First-principles data

| Formula | Space group | Theory | Result |
|---|---|---|---|
| Cs₂Zn₃SiP₄ | #21 | r²SCAN shifted to the HSE06 gap | refractive index at 589 nm for light polarized along a 3.10; real part of the refractive index for E ∥ b at 589 nm 2.67; refractive index for 589 nm light polarised parallel to the c-axis 3.09 |
| BaOs₂O₆ | #162 | r2SCAN | magnitude of ms(Os) with SOC 1.10 Bohr magnetons |
| ZnAu₂(CN)₈·8H₂O | #2 | r²SCAN+rVV10 | bulk-to-shear modulus ratio 2.61; speed of longitudinal sound waves 3.36 km s⁻¹; shear wave velocity 1.69 km s⁻¹; average sound speed v_avg 1.90 km s⁻¹; Debye temp. 248 K; κph,min 0.72 W/(m·K) |
| ZrNb2Ga4 | I4/mmm | r2SCAN | worst-axis resistivity scaling figure of merit ρ0 × λ 39.1 ×10⁻¹⁶ Ω m² |
| HfZr2N3 | Immm | r2SCAN | electron occupation of the 5d subshell per hafnium atom 2.3; DOS-weighted average of E − EF over occupied Hf 5d states -4.84 eV; electron occupation of the 4d subshell per zirconium atom 2.5; DOS-weighted average of E − EF over occupied Zr 4d states -4.23 eV; electron occupation of the 2p subshell per nitrogen atom 4.1; DOS-weighted average of E − EF over occupied N 2p states -5.53 eV |
| SrPd₂Sn₂ | #12 | r2SCAN | electron occupation of the 4d subshell per palladium atom 9.4; DOS-weighted average of E − EF over occupied Pd 4d states -3.19 eV; electron occupation of the 5s subshell per tin atom 1.5; DOS-weighted average of E − EF over occupied Sn 5s states -7.49 eV; electron occupation of the 5p subshell per tin atom 2.9; DOS-weighted average of E − EF over occupied Sn 5p states -2.76 eV |
| Ba₂AuZn₄Al₃ | #115 | r2SCAN | cell volume per atom 22.6 Å³ per atom |
| NdPdGe₂ | #63 | r2SCAN | formation enthalpy -0.83 eV per atom |
| PbCe₄S₈ | #12 | r²SCAN+rVV10 | Vzz(Pb) -13.5 ×10²¹ V/m²; η of the EFG at Pb 0.11 |
| MnSn₃Se₄ | #65 | r²SCAN+rVV10 | nearest-neighbour Mn–Se distance 2.78 Å; nearest-neighbour Sn–Se distance 2.93 Å |
| NiPt3 | Pmm2 | r2SCAN | calculated band gap 0.00 eV |
| CuV(PO₄)₂ | #11 | r²SCAN shifted to the HSE06 gap | n(0) 1.94; optical permittivity ε_opt 3.78; real refractive index (589 nm) 2.03; birefringence in the long-wavelength limit 0.136; birefringence at a wavelength of 589 nm 0.188; direct absorption edge (α = 1 μm⁻¹) 2.78 eV |